DFT results

Rb₂TlRhF₆ [No. 225] by optB88-vdW → cell volume per atom 19 Å³/atom